DFT results

V4O3F2 [P-3m1] by r²SCAN+U+rVV10 -> V/N 10.7 A^3/atom
Os$_2$Ta$_8$V$_2$O$_7$ [Cmmm] by PBE -> V/N 13.0 A^3/atom
FeScSbO$_6$ [P$\bar{3}$1c] by PBE -> V/N 11.2 A^3/atom
RbMnO$_2$ [Cmcm] by r²SCAN+U+rVV10 -> V/N 14.0 A^3/atom
Mg$_2$Hf$_5$S$_8$ [P2/m] by r2SCAN -> V/N 18.2 A^3/atom
K$_2$MgSiS$_4$ [I$\bar{4}$2m] by HSEsol -> V/N 22.8 A^3/atom
Mn$_2$InO$_4$ [Imma] by r²SCAN+rVV10 -> V/N 11.9 A^3/atom
MnReBr$_6$ [Pnnm] by r²SCAN+U -> V/N 31.8 A^3/atom